crystal & case & functional & remark & Gibbs free energy of reaction at 25 °C [kJ mol⁻¹] \\
\hline
the aqueous reaction Si(NH2)3(NHSiH3) + H2O → NH3 + Si(OH)(NH2)2(NHSiH3) & undissociated molecules at 1 mol/L in pure water, no explicit solvent & PBE0-D3(BJ)/SMD//B3LYP-D4 & checked against only a few measurements & -47.8 \\
the aqueous reaction H2O + B(OH)2(OB(OH)2) → B(OH)3 + B(OH)3 & undissociated molecules at 1 mol/L in pure water, no explicit solvent & ωB97M-V/C-PCM//B3LYP-D4 & checked against only a few measurements & -16.5 \\
the aqueous reaction H2O + Sn(OH)3(NHSn(OH)3) → Sn(OH)3(NH2) + Sn(OH)4 & undissociated molecules at 1 mol/L in pure water, no explicit solvent & LC-ωPBE-D3(BJ)/SMD//B3LYP-D4 & checked against only a few measurements & -15.5 \\
solution-phase reaction SiF$_2$(NH$_2$)(NHSiH$_3$) + H$_2$O → SiH$_3$(NH$_2$) + SiF$_2$(OH)(NH$_2$) (solvent: water) & undissociated molecules at 1 mol/L in pure water, no explicit solvent & PBE0-D3(BJ)/SMD//B3LYP-D4 & checked against only a few measurements & -29.9 \\